formula & space group & system & functional & remark & result \\
\hline
initially bare Cu(110), after adsorbing 5.6 F per nm² & - & removal of one surface atom as CuF2(g), 0.72 nm² cell & RPBE//r²SCAN+rVV10 & not checked against measurements; an upper bound & removal energy (at the easiest site found, with any ligands taken from the surface) 2.92 eV \\
(Ca, Si)-codoped w-GaN with Ca on 25% and Si on 25% of cation sites & - & stress-free, one quasi-random Ga24Ca12Si12N48 cell, uniform polarization reversal through the layered hexagonal structure & HSE06 on r²SCAN+rVV10 geometries & - & computed band gap (at the transition state) 1.95 eV \\
Mo(C6H6)2 adsorbed on Mo(110) precovered with 4.6 H per nm² & - & 1.75 nm² cell & optB88-vdW//rev-vdW-DF2 & the same calculation in rev-vdW-DF2 missed its lab check on clean surfaces & adsorption energy (negative if bound) -1.82 eV; change in adsorption energy from the clean surface (positive if weaker) 0.06 eV \\
polar orthorhombic (Pca21) HfO2 with Gd on 6.25% of the cation sites and compensating vacancies on 1.56% of the O sites & - & (111) film at -3% biaxial strain, one quasi-random Hf30Gd2O63 cell, single domain, axis 1 the long one and 3 along the polarization as counted from fluorite & LDA & not checked against measurements & piezoelectric constant d33,f of a clamped film (along its normal) -3.72 pm/V \\
α-quartz SiO2 & P3221 & Re-for-Si substitution, net spin 2 μB at charge +1 and 1 μB at charge 0 & r2SCAN & such values missed their lab check & emission width at 0 K (electron capture at charge +1) 0.59 eV; emission width at 0 K (hole capture at charge 0) 0.58 eV \\
Mg2Pb & Pnma & r2SCAN structure, axes b < a < c & r²SCAN + Boltzmann transport with a constant mean free path & this method missed its lab check; a component's sign depends on the scattering that is assumed; the bands' parts of the mean Hall coefficient nearly cancel, so unequal scattering could change even its sign & ordinary weak-field Hall coefficient at 295 K (negative if electron-like) (field along a) 1.24 ×10⁻¹⁰ m³/C; ordinary weak-field Hall coefficient at 295 K (negative if electron-like) (field along b) -12.7 ×10⁻¹⁰ m³/C; ordinary weak-field Hall coefficient at 295 K (negative if electron-like) (field along c) -0.649 ×10⁻¹⁰ m³/C; ordinary weak-field Hall coefficient at 295 K (negative if electron-like) (averaged over directions) -4.05 ×10⁻¹⁰ m³/C \\
diamond-cubic Ge & Fd-3m & Si on Ge's site & DD-RSH-CAM & this method missed its lab check & only stable charge 0.00 e \\
H⁻ formation from gaseous NSi2H6 by electron-induced ion-pair dissociation, leaving SiH3NSiH2⁺ & - & parent molecule: disilylaminyl radical & B2GP-PLYP-D3(BJ)//ωB97X-D3(BJ) & not checked against measurements & thermochemical threshold energy at 0 K 9.96 eV \\
reaction Al(acac)Cl* → Al(acac)* + Cl* on Al-terminated θ-CuAl2(001) & - & acac: acetylacetonate & RPBE//rev-vdW-DF2 & this method puts whole depositions too far uphill; the surface itself rearranges & reaction energy (each species adsorbed separately) 0.84 eV \\
amorphous InGaO_x (In/Ga = 3/1) & - & H atom (of a hydroxyl; nearest O at 0.982 and 1.83 Å; its O has In at 2.15 Å (which has 5 O), In at 2.19 Å (5 O)) at interstitial H (charge -1; as a hydroxyl; nearest metals In at 2.7 Å, In at 2.7 Å, In at 2.7 Å, Ga at 2.8 Å and In at 3.2 Å) & r2SCAN & such values missed their lab check, which had only other elements; a learned potential made the glass; metals trap two of the electrons, and in HSE06 such forms are almost never as stable as charge +1; includes a lasting rearrangement of the glass & quadrupole coupling C_Q of ²H 0.241 MHz; field-gradient asymmetry η 0.05 \\
elementary step SiHBr2* + * → SiHBr* + Br* on C54-TiSi2(111) with Si termination & - & - & harmonic transition-state theory on r²SCAN+rVV10//rev-vdW-DF2 & the same calculation in rev-vdW-DF2 missed its lab check on barriers; the saddle has no imaginary mode on a rigid slab & log10 of the forward rate constant in s⁻¹ (200 °C) 11.7; log10 of the forward rate constant in s⁻¹ (300 °C) 11.8; log10 of the forward rate constant in s⁻¹ (400 °C) 11.9; log10 of the backward rate constant in s⁻¹ (300 °C, per site at unit coverages) 9.7 \\
gas-phase reaction Y(SiMe3)3 → Y(SiMe3)2 + SiMe3 & - & - & CCSD(T)//PBE0-D3(BJ) & not checked against measurements & bond dissociation enthalpy at 298 K 232.6 kJ/mol \\